Q: What does r2SCAN+rVV10 give for AuRhS2 (space group P63/mmc)?
A: The shear modulus G is 35 GPa and the tensile modulus is 95 GPa.

Q: What does DFT (r2SCAN) give for Hf11N15 (space group C2/m)?
A: The shear modulus G is 118 GPa and the tensile modulus is 296 GPa.

Q: What does DFT (r2SCAN) give for Ti3La4O12 (space group R-3)?
A: The shear modulus G is 78 GPa and the tensile modulus is 202 GPa.

Q: What does DFT (r2SCAN) give for Au4Y2K (space group I4/mmm)?
A: The shear modulus G is 23 GPa and the tensile modulus is 59 GPa.

Q: What does DFT (r2SCAN) give for MgCuAs (space group F-43m)?
A: The shear modulus G is 43 GPa and the tensile modulus is 112 GPa.

Q: What does r2SCAN+rVV10 give for Sc4SbAs3 (space group Pm-3m)?
A: The shear modulus G is 56 GPa and the tensile modulus is 137 GPa.

Task: estimate the DFT (r2SCAN) result for Sc5N4 (space group R-3m).
Answer: shear modulus G 89 GPa and tensile modulus 223 GPa

Task: estimate the DFT (r2SCAN) result for MgS (space group Pnma).
Answer: shear modulus G 18 GPa and tensile modulus 48 GPa

Task: estimate the r2SCAN+rVV10 result for Bi2Sr5Sb2 (space group Cmce).
Answer: shear modulus G 18 GPa and tensile modulus 47 GPa

Q: What does r2SCAN+rVV10 give for PbS (space group P-1)?
A: The shear modulus G is 14 GPa and the tensile modulus is 37 GPa.
Experimentally, PbS (cubic, Fm-3m) has a Young's modulus of 84 GPa (polycrystal, 293 K, isotropic average from single-crystal data). Experimentally, PbS (galena, Fm-3m) has a shear modulus of 32.6 GPa.

Task: estimate the DFT (r2SCAN) result for SmAlO3 (space group R-3c).
Answer: shear modulus G 130 GPa and tensile modulus 324 GPa
In the lab, SmAlO3 (perovskite, Pnma) shows a shear modulus of 123 GPa (isotropic aggregate).

Q: What does r2SCAN+rVV10 give for ScBi2YO8 (space group P2/c)?
A: The shear modulus G is 50 GPa and the tensile modulus is 129 GPa.